DFT results

We ran DFT (PBE) on Li2TaNbO6 (space group R-3) and found that its hole mass (harmonic mean over directions) is 1.899 m_e. When silver aluminum telluride (AgAlTe$_2$) (space group I$\bar{4}$2d, tetragonal) (+1.6% biaxial strain in the (001) plane, other dimensions held) is calculated with DFT (PBE), the hole mass (harmonic mean over directions) is 0.238 m_e, the energy relative to the unstrained cell is 4.401 meV/atom and the mean in-plane stress, positive in tension is 1.361 GPa. We ran DFT (PBE) on cadmium zinc gallium oxide (CdZnGa$_4$O$_8$) (space group F$\bar{4}$3m, cubic) (remark: doubtful) and found that its hole mass (harmonic mean over directions) is 2.099 m_e. We ran DFT (PBE) on In$_2$GaAl$_3$P$_2$N$_4$ (space group P1, triclinic) (+2.4% biaxial strain in the (001) plane) and found that its hole mass (harmonic mean over directions) is 0.356 m_e, its energy relative to the unstrained cell is 12.09 meV/atom and its mean in-plane stress, positive in tension is 5.325 GPa. We ran DFT (PBEsol) on gallium aluminum oxide (Ga$_3$AlO$_6$) (space group Cm, monoclinic) (-0.75% uniaxial strain along [001]) (remark: doubtful) and found that its hole mass (harmonic mean over directions) is 3.528 m_e. We ran LAK on PbHgSSe (space group R3m) and found that its hole mass (harmonic mean over directions) is 0.671 m_e. When a freestanding sheet of MoSeTe (+1.2% biaxial strain in its plane) is calculated with DFT (PBEsol), the hole mass (harmonic mean over directions) is 0.654 m_e, the energy relative to the unstrained cell is 3.212 meV/atom and the mean in-plane stress, positive in tension is 1.419 N/m. When SiO$_2$ (space group Fddd, orthorhombic) (+1% biaxial strain in the (001) plane, other dimensions held) is calculated with DFT (PBEsol), the hole mass (harmonic mean over directions) is 2.331 m_e, the energy relative to the unstrained cell is 1.811 meV/atom and the mean in-plane stress, positive in tension is 2.472 GPa. When aluminum tantalum oxide (AlTaO$_4$) (space group Cmc2$_1$, orthorhombic) (on the lattice of ScTaO4) is calculated with DFT (PBE) (remark: doubtful), the hole mass (harmonic mean over directions) is 1.335 m_e. We ran DFT (PBE) on KNaSbNbO$_6$ (space group F$\bar{4}$3m, cubic) (-1.5% biaxial strain in the (110) plane) (remark: doubtful) and found that its hole mass (harmonic mean over directions) is 1.438 m_e. When sodium bismuth oxide (Na$_3$BiO$_4$) (space group I$\bar{4}$2m, tetragonal) is calculated with DFT (r2SCAN) (remark: doubtful), the hole mass (harmonic mean over directions) is 1.983 m_e. We ran vdW-DF-C09 on sodium bismuth titanium oxide (NaBiTi$_2$O$_6$) (space group P4/mmm, tetragonal) (remark: doubtful) and found that its hole mass (harmonic mean over directions) is 1.624 m_e.